Simulation summary

| Compound | Symmetry | Theory | Result |
|---|---|---|---|
| V4WMn3 | P4/mmm | DFT (r2SCAN) | bulk modulus K 117 GPa |
| Hf5TaN6 | C2/m | DFT (r2SCAN) | T_vis of a 10 nm film 44 %; width of the photon-energy range with hyperbolic dispersion 0.00 eV; mean imaginary dielectric constant ε₂ due to interband transitions at wavelengths of 800 to 2500 nm 66 |
| La2RhIrSn4 | Amm2 | DFT (r2SCAN) | imaginary part of the interband dielectric function at 0.5 eV 39; imaginary part of the interband dielectric function at 0.75 eV 27; imaginary part of the interband dielectric function at 1 eV 19; imaginary part of the interband dielectric function at 1.25 eV 17; imaginary part of the interband dielectric function at 1.5 eV 14; imaginary part of the interband dielectric function at 2 eV 15 |
| cubic calcium scandium silicate | Ia-3d | DFT (r2SCAN) | 3d orbital population per Sc atom (occupied states) 1.2; band center ε_3d − E_VBM of occupied Sc states -2.71 eV; 3p orbital population per Si atom (occupied states) 0.9; band center ε_3p − E_VBM of occupied Si states -3.81 eV; 2p orbital population per O atom (occupied states) 5.2; band center ε_2p − E_VBM of occupied O states -2.12 eV |
| hexagonal In3IrSc8 | P63mc | DFT (r2SCAN) | 5p orbital population per In atom (occupied states) 2.9; occupied In 5p band center relative to the Fermi level -1.93 eV |
| cubic Laves phase lanthanum dialuminide | Fd-3m | DFT (r2SCAN) | mean Bader charge on lanthanum atoms 1.10 e; mean Bader charge on aluminum atoms -0.55 e |
| monoclinic SnPtCa2O6 | P21/c | DFT (r2SCAN) | effective hole mass parallel to b 1.7 m_e; effective hole mass along a direction 11° from the a axis 1.8 m_e; mh* (11° from c*) 2.1 m_e |
| tetragonal TiBaSe2S | P4/mmm | r²SCAN+rVV10 | bulk resistivity times mean free path along the axis where the product is largest 79.2 ×10⁻¹⁶ Ω m² |
| trigonal VSnMnF6 | P-31c | r²SCAN+U | mean Mn spin magnetic moment including the spin polarization it induces 5 μ_B; mean V spin magnetic moment including the spin polarization it induces 3 μ_B |
| AgZn2GaSe4 | I-42m | DFT (r2SCAN) | effective mass of electrons in the (001) plane 0.12 m_e; electron effective mass along c 0.12 m_e |
| cubic RhTlRb2Br6 | Fm-3m | r²SCAN+rVV10 | heat of formation -1.2 eV atom⁻¹ |
| orthorhombic PbCl3 | Pmmn | r²SCAN+rVV10 | absorption cross section per particle volume (C_abs/V) for a small sphere immersed in water, 400 to 700 nm 27 μm²/μm³; absorption cross section per particle volume (C_abs/V) for a small sphere immersed in water, 700 to 1350 nm 0.64 μm²/μm³ |
| NaLi4TaO5 | C2/m | DFT (r2SCAN) | cohesive energy per atom with spin-orbit coupling (SOC) 5.09 eV atom⁻¹ |
| FeRh4ZnAl2 | P4/mmm | DFT (r2SCAN) | 3d orbital population per Fe atom (occupied states) 6.4; occupied Fe 3d band center relative to the Fermi level -3.94 eV; 4d orbital population per Rh atom (occupied states) 8.5; occupied Rh 4d band center relative to the Fermi level -2.84 eV; 3d orbital population per Zn atom (occupied states) 10; occupied Zn 3d band center relative to the Fermi level -7.21 eV |
| C17H14O | P-1 | hybrid DFT (HSE06) | theoretical direct band gap 2.70 eV; theoretical Eg^SOC 2.68 eV |
| Na2Co(PO4)F | P63/m | r²SCAN+U | mh (∥ ab) 38 m_e; effective mass of holes in the c direction 3.4 m_e |